| formula | space group | case | theory | result |
|---|---|---|---|---|
| monoclinic RhTlTeBr₂ | C2/m | - | r2SCAN+rVV10 | net spin moment 0.00 μB/atom |
| cubic AlPtSi | F4̄3m | - | DFT (r2SCAN) | K_0 165 GPa |
| hexagonal Ga₄Ti₅ | P6₃/mcm | - | DFT (r2SCAN) | mass density 5.98 g/cm^3; energy relative to competing phases 18 meV atom⁻¹; E_coh per atom 4.36 eV/atom; N(E_F) 0.84 per eV per atom |
| cubic TcKO₃ | Pm3̄m | double counting: following, kelvin: 600 | PBEsol+DMFT at 600 K, paramagnetic | DMFT bandgap E_g in the PM phase 0.0 eV; mass enhancement m*/m from DFT+DMFT 1.4; DMFT-calculated electronic heat capacity coefficient per f.u. 6.7 mJ/(mol K²); largest long-lived local moment of the paramagnet along a single axis from dynamical mean-field theory 0.4 μB; largest instantaneous local magnetic moment along one axis from DMFT 1.80 μB |
| tetragonal MnAgSe₂ | I4̄2d | - | r2SCAN+rVV10 | atomic volume 24.6 Å³ per atom |
| TiNiP | Pnma | - | PBEsol, from the elastic constants | longitudinal elastic wave velocity of the polycrystalline aggregate 7.56 km/s; transverse elastic wave velocity v_t of the polycrystalline material 4.20 km/s; elastic Debye temperature 606 K |
| tetragonal Ir₄RhOs₄ | I4/mmm | - | DFT (PBE) | net spin moment 0.00 μB/atom |
| 1T-lithium vanadium disulfide | - | - | DFT (PBE) | mass density 3.27 g/cm^3; energy relative to competing phases 55 meV atom⁻¹; E_coh per atom 4.40 eV/atom; N(E_F) 0.66 per eV per atom |
| Ca4FeO5 | R-3m | - | r2SCAN+U+rVV10 | mass density 3.83 g/cm^3 |
| orthorhombic NbOF₃ (niobium oxytrifluoride) | Imm2 | - | r2SCAN+D4 | formation enthalpy -3.22 eV/atom |
| hexagonal Ni₂Fe₃Th | P6/mmm | - | DFT (r2SCAN) | formation enthalpy -0.11 eV/atom |
| tetragonal Ti₂Be₄Mg₃N₆ | I4/mmm | - | DFT (r2SCAN) | formation enthalpy -1.05 eV/atom |
| monoclinic TcLi₂O₃ | C2/m | double counting: following, kelvin: 600 | PBEsol+DMFT at 600 K | magnetic-ion contribution to the states at the poorer edge of the DMFT gap (0 if there is no gap or a wide band sets it) 0.0 % |
| MnNiGe | F-43m | - | DFT (PBEsol) | formation enthalpy -0.11 eV/atom |
| monoclinic Bi₃Tm₂Tl₅Te₁₀ | P2/m | - | r2SCAN+rVV10 | formation enthalpy -0.65 eV/atom |
| tetragonal TlCsTe₂ | I4̄m2 | - | DFT (r2SCAN) | mass density 5.84 g/cm^3; E_coh per atom 2.48 eV/atom |
| orthorhombic FeBeN₂ | Pna2₁ | - | DFT (r2SCAN) | net spin moment 0.00 μB/atom |
| monoclinic Cs₂ThO₃ (cesium thorate) | C2/m | - | DFT (r2SCAN) | r2SCAN electronic dielectric constant 3.55 |
| tetragonal PdCo₂F₆ | P4₂/mnm | - | r2SCAN+U | max. atomic moment 2.63 μB; spontaneous magnetization 0.00 T; E(lowest non-FM order) − E(FM) -23 meV per magnetic atom |
| Tl-1201 (TlSr2CuO5) | P4/mmm | - | DFT (r2SCAN) | atomic volume 13.6 Å³ per atom |
| triclinic Cd₃Be₂Li₅P₅ | P1 | no spin | DFT (r2SCAN) | mass density 3.56 g/cm^3; E_coh per atom 2.91 eV/atom |
| orthorhombic Mn₂SrO₄ | Ama2 | - | PBE+U | net spin moment 0.00 μB/atom |
| orthorhombic CrLiNaO₄ | Cmcm | - | DFT (r2SCAN) | formation enthalpy -2.08 eV/atom |
| monoclinic SnPtY₂ | P2₁/m | - | DFT (r2SCAN) | atomic volume 25.1 Å³ per atom |